Computed values

Crystal, System, Functional, Remark, "Layer-projected DOS at the Fermi energy, cation layer 7 [per eV per cation]", "Layer-projected DOS at the Fermi energy, cation layer 8 [per eV per cation]"
"TiN/o-Hf0.5Zr0.5O2/TiN stack in short circuit ((001)-oriented Pca2_1 film, Ti-terminated (111) electrodes)", "8 cation planes thick, ordered alloy, rock-salt TiN strained to fit the film, abrupt single-domain model, polarization counted from cubic fluorite, polarized from bottom to top, with one added H atom between cation planes 5 and 6 from the bottom, one per 79 Å², neutral cell, planes counted from the interface that the polarization points away from", r2SCAN+rVV10, not checked against measurements; the film became distorted at an interface, 0.040, 0.28